crystal; symmetry; case; method; remark; result
Mn₈Pt; I4/mmm; -; LDA; -; density of states within about 0.2 eV of the Fermi level 1.277 states/eV per atom
NiPd₂Co₂; I4mm; -; HSE06; -; "density of states within about 0.2 eV of the Fermi level 0.353 states/eV per atom; spin polarisation near the Fermi level -31.49 %; largest spin moment on one atom 2.246 μB"
ZnV₃; Pm3̄m; lattice fixed to that of V₃Ag; r2SCAN; -; "density of states within about 0.2 eV of the Fermi level 0.808 states/eV per atom; mean Fermi velocity 3.169 10⁵ m/s; spin polarisation near the Fermi level -7.56 %; largest spin moment on one atom 0.540 μB"
Zn₂Pt₃V; P4/mmm; -; LDA; -; density of states within about 0.2 eV of the Fermi level 0.523 states/eV per atom
V2MoAl; P42/mmc; -; LDA; -; density of states within about 0.2 eV of the Fermi level 1.266 states/eV per atom
LiMgSrSi₂; P4₂/mmc; -; PBEsol; -; "density of states within about 0.2 eV of the Fermi level 0.245 states/eV per atom; shear modulus (Hill average) 38.64 GPa; Young's modulus (Hill average) 92.10 GPa; elastic constant C11 86.13 GPa; elastic constant C12 32.19 GPa; elastic constant C13 28.36 GPa"
VSe (vanadium monoselenide); P6₃/mmc; (0001) biaxial strain, ε = +2%; LDA; not the ground state; "density of states within about 0.2 eV of the Fermi level 1.134 states/eV per atom; mean Fermi velocity 2.076 10⁵ m/s; spin polarisation near the Fermi level 61.83 %; largest spin moment on one atom 2.099 μB"
Hf₇Te; Fm3̄m; -; AM05; -; density of states within about 0.2 eV of the Fermi level 1.195 states/eV per atom